{"formula": "low-cristobalite SiO2(101) (single-silanol coverage: 4.9 nm⁻²)", "case": "band of the antisymmetric Si-H stretch of SiH2 bonded to Cl and O (one mode per cell) at the reacting site after the step O-SiMe3* + SiH2Cl2 → O-SiH2Cl* + SiMe3Cl (earlier: SiMe3(NMe2) binds at O-H and loses NMe2 as HNMe2), cell area 1.6 nm²", "xc": "DFT (PBEsol)", "remark": "the product may have lower forms", "mean length of the stretching bonds [Å]": 1.488}
{"formula": "β-Si3N4(0001) with 6.0 NH2 and 6.0 NH per nm²", "case": "band of the symmetric N-H stretch of NH2 bonded to Hf (3 modes per cell) at the reacting site before the step N-H* + N-Hf(NH2)3* → (N)2Hf(NH2)2* + NH3 (earlier: HfCl4 binds at N-H and loses Cl as HCl, then NH3 replaces the grafted group's Cl with NH2, releasing HCl (three times)), 1.5 nm² cell", "xc": "DFT (PBEsol)", "mean length of the stretching bonds [Å]": 1.023}